DFT results

- otherwise hydrogen-terminated 4H-SiC(000-1) surface with steps one bilayer high, reaction SiH3CH3(g) → SiH2CH3* + H* (dissociative adsorption) at two neighbouring atoms of a step's edge (bare Si and bare Si), surface supercell of 2.62 nm²: rev-vdW-DF2//r2SCAN+rVV10 (remark: r2SCAN+rVV10 missed its lab check on barriers; a barrierless path may exist; a spin crossing wasn't calculated; its electronic state is in doubt) activation barrier (from the adsorbed state) -0.05 eV, reverse barrier 2.59 eV, overall barrier (largest rise from any state to a later one) 0.00 eV
- non-crystalline Al2O3 with 7.2 surface OH groups per square nanometer, reaction [C6H6N]* + Mo(PhEt)2 → [C6H6N]Mo(PhEt)* + PhEt (Mo(PhEt)2 = bis(ethylbenzene)molybdenum) at a full inhibitor layer of aniline (bound by aniline + OH* → C6H6N* + H2O; 4.5 per nm²), less one molecule per cell,, supercell area of 1.11 nm²: optB88-vdW//r2SCAN+rVV10 (remark: not checked against measurements; from a constrained structure, not a true saddle; one patch of a glass that a learned potential made; the constraint may raise the top; the slab has a lower form) transition-state energy (relative to the separated reactants) 2.62 eV, activation barrier (from the adsorbed state) 3.78 eV
- BaMo3Se3 (#176), DFT-r2SCAN optimised crystal structure: LAK product ρλ of resistivity and mean free path (constant mean free path, along a) 691 ×10⁻¹⁶ Ω m², product ρλ of resistivity and mean free path (constant mean free path, along c) 15.2 ×10⁻¹⁶ Ω m², product ρλ of resistivity and mean free path (constant mean free path, from the conductivity's mean over directions) 43.6 ×10⁻¹⁶ Ω m²
- gas-phase reaction Pt(allyl)2 → Pt(allyl) + allyl: PBE0-D3(BJ) (remark: not checked against measurements) bond dissociation enthalpy at 298 K 389.1 kJ/mol, reaction entropy at 298 K and 1 bar 218 J/(mol K)
- GaAs, arsenic–gallium divacancy, charge +1, spin 1/2, about Cs symmetry, nucleus: Ga with 4 As at 2.44 to 2.48 Å, 2.45 Å from the atom with the most spin, mean of 2 alike: PBEsol on HSE06 geometries (remark: sensitive to the k-mesh) net spin on the atom (in its Voronoi cell) 0.021 electrons
- AlAs (#216), 1/6[11-2](111) slip, glide-set plane, p-type with a carrier density of 2×10²⁰ cm^-3: PBEsol on r2SCAN geometries (remark: not checked against measurements) unstable stacking fault energy (relaxed only along the normal) 1199 mJ/m², fault energy after the whole slip (relaxed only along the normal) 16.7 mJ/m²
- acid–base equilibrium [Ga(C5H7O2)(H2O)4]²⁺ ⇌ H⁺ + [Ga(C5H7O2)(OH)(H2O)3]⁺ in aqueous medium, ligand, in any protonation state: acetylacetonate: ωB97M-V/SMD//B3LYP-D4 with no outer waters and a literature proton hydration energy (remark: this method missed its lab check; the method's mean absolute error on like measurements is 4.1 log units) pKa at 25 °C -1.7, standard Gibbs energy of reaction at 25 °C -9.9 kJ/mol
- M-phase (P21/c) Hf0.5Zr0.5O2 (-111) film with 5 layers of metal ions and vacuum on both sides, alternating Hf and Zr planes, -3% biaxial strain, clean surfaces: r2SCAN+rVV10 (remark: not checked against measurements; the k-mesh can miss a band edge) ionisation energy (face with the higher vacuum level) 7.13 eV, ionisation energy (face with the lower vacuum level) 7.05 eV, electron affinity (face with the higher vacuum level) 3.01 eV, electron affinity (face with the lower vacuum level) 2.93 eV, calculated band gap (counting any surface states) 4.12 eV
- additional H atom in a-Ni50Zr50, over-barrier hopping only, averaged over simulation cells: r2SCAN + harmonic transition-state theory (remark: this method missed its lab check on diffusion barriers; the glass itself settled at a site, which makes this unsure; for H in metallic glasses such barriers are mostly above the measured ones; a learned potential made the glass; may be off by several orders of magnitude) log10 of the diffusivity in m²/s (25 °C) -18.6, log10 of the diffusivity in m²/s (100 °C) -16.1, log10 of the diffusivity in m²/s (400 °C) -11.8
- BCl3 adsorbed on Ru(0001): rev-vdW-DF2 zero-point energy change on adsorption -0.02 eV, net Bader charge on the adsorbate -0.52 e, work function change on adsorption (one adsorbate per 1.02 nm²) -0.33 eV, highest harmonic wavenumber of the adsorbate 529 cm-1
- electron-impact fragmentation of NiBr(NH2) gas into the cation Ni(NH2)⁺ and the atomic anion Br⁻: ωB97M-V//ωB97X-D3(BJ) (remark: not checked against measurements) thermochemical threshold energy at 0 K 7.90 eV
- gas-phase reaction WHF4 → WF3 + HF: PBE0-D3(BJ) (remark: not checked against measurements; the products need a change of spin) activation enthalpy at 298 K (one step) 192.8 kJ/mol, activation entropy at 298 K and 1 bar (one step) 6 J/(mol K)
- amorphous indium gallium zinc oxide with an atomic ratio of In:Ga:Zn = 10:1:1, O atom (bonded to 4 In; to 3 In without the defect; 2.66 Å from the defect) at interstitial H (charge -1; as H on metal; nearest metals In at 1.8 Å, In at 2.1 Å, In at 2.8 Å, In at 2.8 Å and In at 2.8 Å): HSE06 on r2SCAN geometries (remark: such values missed their lab check; a learned potential made the glass; usually not the lowest form at this charge) quadrupole coupling C_Q of ¹⁷O 3.06 MHz
- gas-phase reaction SiH2Me2 + HF → SiH2MeF + CH4: PBE0-D3(BJ) reaction enthalpy at 298 K -128.2 kJ/mol, reaction entropy at 298 K and 1 bar 2 J/(mol K)
- gas-phase reaction Fe(acac)2 + H2O → Fe(OH)(acac) + Hacac, acac: acetylacetonato: ωB97M-V//PBE0-D3(BJ) (remark: not checked against measurements) reaction enthalpy at 298 K 97.6 kJ/mol, Gibbs energy of reaction at 298 K and 1 bar 79 kJ/mol, Gibbs energy of reaction at 500 K and 1 bar 65 kJ/mol, Gibbs energy of reaction at 700 K and 1 bar 51 kJ/mol
- NH3 adsorbed on the bare (111) facet of Ni, molecularly adsorbed at 1.20 per nm²: rev-vdW-DF2 (remark: the same calculation in r2SCAN+rVV10 missed its lab check) adsorption energy (negative if bound) -0.98 eV
- amorphous indium gallium zinc oxide with an atomic ratio of In:Ga:Zn = 1:2:1, Zn atom (bonded to 4 O; 3.73 Å from the defect) at interstitial H (charge +1; as a hydroxyl; nearest metals Zn at 2.4 Å, In at 2.6 Å, In at 2.6 Å, Ga at 2.9 Å and Ga at 3.0 Å): LAK on r2SCAN geometries (remark: such values missed their lab check; a learned potential made the glass) quadrupole coupling C_Q of ⁶⁷Zn -16.8 MHz
- dissociation of adsorbed SiH2I into adsorbed SiH2 and an adsorbed I atom on Si-terminated MnP-type RhSi(011) (axes b < a < c): harmonic transition-state theory on r2SCAN+rVV10//rev-vdW-DF2 (remark: the same calculation in rev-vdW-DF2 missed its lab check on barriers) log10 of the forward rate constant in s⁻¹ (200 °C) 11.4, log10 of the forward rate constant in s⁻¹ (300 °C) 11.7, log10 of the forward rate constant in s⁻¹ (400 °C) 11.8, log10 of the backward rate constant in s⁻¹ (300 °C, per site at unit coverages) 11.1
- a-AlF3, reaction Al(C2H5)* + F* + Zn(C2H5)2(g) → Al(C2H5)2* + ZnF(C2H5)(g) at a top Al atom (originally bonded to 5 F), cell area 1.39 nm²: HSE06-D3(BJ)//r2SCAN+rVV10 (remark: not checked against measurements; a state may be metastable; one site of one small amorphous model) reaction energy of the ligand's uptake 1.68 eV
- aqueous cleavage of the Si-O bond of Si(CH3)3-OSi(OH)3 (a cluster model of a silylated oxide or low-k film) by HF with H3PO4, microsolvated by 3 additional H2O, c(preassociated etchant) = 1 mol/L, direct path without an adduct: LC-ωPBE-D3(BJ)/SMD//B3LYP-D4 (remark: this method missed its lab check; the change with temperature is unreliable) log10 of the Eyring rate per bond in s⁻¹ (80 °C, 1 mol/L of preassociated etchant) -2.5, log10 of the Eyring rate per bond in s⁻¹ (160 °C, 1 mol/L of preassociated etchant) -1.6
- amorphous SiOCN with 11% H (modelled as Si40O40N18C10H14), reaction Si-C + HF → Si-F + H-C of one molecule with one Si-C bond, at one 1.84 Å bond picked as typical, with the attacked Si bonded to 1 O and 3 C, and the leaving C to 2 H and 2 Si at angles of 105°, 109° and 114° to the bond: rev-vdW-DF2 on r2SCAN+rVV10 geometries (remark: the same calculation in r2SCAN+rVV10 missed its lab check on reaction energies; the glass is a bond-switching model) reaction energy (from the free gas and the empty glass, negative if favourable) -0.64 eV
- bare monoclinic-phase ZrO2 (-111) substrate, Mo atom (bonded to 2 O and 2 Cl, and to 2 O of the surface) of intact adsorbed MoO2Cl2, at a coverage of 0.75/nm²: r2SCAN on r2SCAN+rVV10 geometries (remark: at best metastable, as a reacted form is lower) Bader charge of Mo (ground state) 2.59 e
- clean β-Si3N4(0001) surface, band of the rock of CH3 bonded to C (mixed with the C-C stretch of CH3 bonded to C; the 3rd highest in wavenumber of 4 such; 5 modes per cell) at the reacting site after the step Hf(NEtMe)4 → Hf(NEtMe)3* + NEtMe*, simulation cell of 1.5 nm²: rev-vdW-DF2 (remark: not checked against measurements; the product may have lower forms) infrared intensity (per cell, field normal to the surface) 18 km/mol
- amorphous Ta2O5 with 4.7 OH per nm², reaction O-H* + MoO2Cl2 → O-MoOCl2(OH)* at a full inhibitor layer of aniline (bound by aniline + OH* → C6H6N* + H2O; 3.9 per nm²), less one molecule per cell,, 1.27 nm² cell: rev-vdW-DF2//r2SCAN+rVV10 (remark: not checked against measurements; an unconfirmed saddle; one patch of a glass that a learned potential made; the slab has a lower form) transition-state energy (relative to the separated reactants) 0.45 eV, activation barrier (from the adsorbed state) 0.92 eV, shift of the transition-state energy by the inhibitor (inhibited less uninhibited surface, each at its best site) 1.88 eV